We ran HSE06 on tetragonal Mg2 Po1 Se1 (space group I-42d, No. 122) and found that its calculated band-gap energy is 2.33 eV.
When orthorhombic Ba1 Ru2 Sb1 Sc4 (space group Cmcm, No. 63) is calculated with PBE, the net magnetization is 0.00 μ_B/atom.
We ran r2SCAN on cubic Au1 Cs1 F6 (space group F-43m, No. 216) and found that its density is 3.89 g/cc, its E_hull (compound itself excluded from the hull) is 31 meV per atom and its cohesive energy per atom is 2.82 eV atom⁻¹.
When NpCu2Si2 (space group I4/mmm) is calculated with r2SCAN (remark: the magnetic order is undecided), the maximum local moment m_max is 3.59 μB, the magnetic polarization J is 0.00 T, the abs((N_↑ − N_↓)/(N_↑ + N_↓)) at EF is 0.0 % and the lowest energy among non-FM spin configurations, referenced to FM is -2 meV per magnetic atom. Experimentally, NpCu2Si2 (I4/mmm) has an ordered moment of 2 μB (ThCr2Si2 type, for Np).
We ran r2SCAN+rVV10 on tetragonal O8 Pb1 Ti3 (space group P-421m, No. 113) and found that its ΔHf is -2.76 eV atom⁻¹.
We ran HSE06 on trigonal Cl6 Na2 Ti1 (space group P-31m, No. 162) and found that its calculated band-gap energy is 3.36 eV.
We ran r2SCAN on trigonal Al3 Cu2 (space group P-3m1, No. 164) and found that its net magnetization is 0.00 μ_B/atom.
We ran r2SCAN+rVV10 on tetragonal Ga1 Li1 S4 Sn1 (space group I-4, No. 82) and found that its V/N is 22.8 Å3/atom.
We ran r2SCAN on trigonal Pd1 Pt1 Sn2 (space group P-3m1, No. 164) and found that its density is 11.04 g/cc, its E_hull (compound itself excluded from the hull) is -1 meV per atom, its cohesive energy per atom is 4.60 eV atom⁻¹ and its DOS(EF) is 0.39 per eV per atom.
When the (100) surface of PdSnF8 (space group C2) is calculated with r2SCAN+rVV10, the ionisation potential from a semi-local functional is 10.29 eV and the semi-local DFT electron affinity (EA) is 9.13 eV.
We ran r2SCAN+rVV10 on monoclinic Cu2 Hf1 Te3 (space group C2/m, No. 12) and found that its net magnetization is 0.00 μ_B/atom.
When bis(methylamino)dimethylgermane at 330 °C is calculated with PySCF (B3LYP, small basis), the transition-structure energy on the oxide substrate is 0.14 eV, the reaction energy (oxide surface) is -0.58 eV, the log₁₀ S (selectivity for oxide) is 8.92 and the log10 of the exposure required to coat the hole, in Pa·s is 3.67.
We ran r2SCAN on orthorhombic Ge1 Hf1 Pt1 (space group Pnma, No. 62) and found that its net magnetization is 0.00 μ_B/atom.
When 1100 °C-grown MoSe2 + 5% MoS2 alloy (anion share 0.5, Nb dopant at 10^20.05 atoms/cm³) is calculated with VASP (PBEsol with hybrid band edges), the log10 hole carrier concentration (cm-3) is 19.13, the acceptor binding energy is 0.149 eV, the base-10 logarithm of the equilibrium solubility in cm⁻³ is 20.74 and the μ − μ_sat is -0.535 eV.
When Si: the Si(001) surface with 1 Ge and 3 H added, structure 6766b7 is calculated with our DFT code (PBEsol), the relative energy (starting structure = 0) is -0.19 eV.
When BaSeS (space group Cc) is calculated with r2SCAN, the net magnetization is 0.00 μ_B/atom.
We ran PBE on cubic As1 Cu1 Zn1 (space group F-43m, No. 216) and found that its V/N is 16.6 Å3/atom.
When trigonal Ba1 Ga1 H1 Pb1 (space group P3m1, No. 156) is calculated with r2SCAN+rVV10, the ΔHf is -0.57 eV atom⁻¹.
When monoclinic Br5 In1 S1 Ti1 (space group P21, No. 4) is calculated with HSE06, the calculated band-gap energy is 2.63 eV.
We ran r2SCAN on HfO2: monoclinic HfO2 with 2 F and 1 Ti added, and 1 Hf and 1 O removed, structure faf289 and found that its relative energy (starting structure = 0) is -0.22 eV.
When vacancy-ordered double perovskite Cs2SnBr6 (gap: HSE06, wavelength: 589, thickness: 500) is calculated with r2SCAN+rVV10, the calculated EP at the smallest direct gap is 0.00 eV.
When GeO2–SnO2 alloy (5% SnO2) doped with In to 10^18.6 cm⁻³, grown at 800 °C, anion share 1 and a hydrogen partial pressure of 10^−1 bar, with a post-growth anneal at 750 °C is calculated with VASP (PBEsol with hybrid band edges) (remark: hydrogen from H2 or its compound with the anion, whichever gives it the lower chemical potential), the acceptor binding energy is 0.118 eV.
We ran HSE06+D3 on trigonal Cl1 F1 N2 Zr2 (space group P-3m1, No. 164) and found that its calculated direct band gap is 3.17 eV, its density is 5.22 g/cc and its E_hull (compound itself excluded from the hull) is 17 meV per atom.
When cubic N8 Ti7 (space group Fm-3m, No. 225) (compare: mixture) is calculated with PBE, the bandgap (GGA-PBE) is 0.00 eV.